scandium digermanide (001) surface (Cmcm, orthorhombic), 5.7 Å thick; BEEF-vdW (remark: doubtful: it includes the strain energy of another functional's geometry); surface energy γ: 1.19 J/m²
NiLa5Te2 (100) surface (Pbam, orthorhombic), 8.1 Å thick; DFT-PBEsol; surface energy γ: 0.76 J/m²
Al3NiCoRh (11-20) surface (P3m1, trigonal), 4.1 Å thick; DFT-PBEsol; surface energy γ: 2.08 J/m²
CoTiSi (010) surface (P2_1/m, monoclinic), 7.3 Å thick; DFT-r2SCAN (remark: doubtful: it includes the strain energy of another functional's geometry); surface energy γ: 2.75 J/m²
ordered Mg0.25Zn0.75S0.25Se0.75 (010) surface (Cm, monoclinic), 10.0 Å thick; DFT-r2SCAN; surface energy γ: 0.44 J/m²
NiAs-type barium oxide (11-20) surface (P6_3/mmc, hexagonal), 15.0 Å thick; DFT-PBEsol; surface energy γ: 0.63 J/m²
La3Ir2PtSn3 (P-62m), (10-10) surface, 13.0 Å film; HSE12s (remark: doubtful: it includes the strain energy of another functional's geometry); surface energy γ: 1.13 J/m²
GaPd2Sc (110) surface (Fm-3m, cubic), 6.7 Å thick; DFT-HSE06 (remark: doubtful: it includes the strain energy of another functional's geometry); surface energy γ: 1.27 J/m²
YScAs (P4/nmm), (101) surface, 10.8 Å film; optB86b-vdW (remark: doubtful: it includes the strain energy of another functional's geometry); surface energy γ: 1.73 J/m²
IrLaO4 (001) surface (P2_1/c, monoclinic), 11.1 Å thick; DFT-r2SCAN; surface energy γ: 0.98 J/m²
Al2Mo (001) surface (Cmcm, orthorhombic), 7.3 Å thick; DFT (LDA) (remark: doubtful: it includes the strain energy of another functional's geometry); surface energy γ: 2.47 J/m²
La4SnSe3 (I4/mmm), (100) surface, 6.1 Å film; HISS (remark: doubtful: it includes the strain energy of another functional's geometry); surface energy γ: 0.57 J/m²